DFT results

1. bixbyite In2O3 in Ia-3, Y on In's site, charge +1, spin 1/2, on the In site with 6 O at a mean 2.19 Å, about C2 symmetry, nucleus: In with 6 O at 2.12 to 2.23 Å, 4.96 Å from the atom with the most spin, mean of 2 alike: PBEsol on HSE06 geometries (remark: the isotropic part lacks core polarization) Fermi contact hyperfine parameter a of ¹¹⁵In -16.7 MHz, axial hyperfine parameter b for indium-115 (with A∥ = a + 2b) 0.69 MHz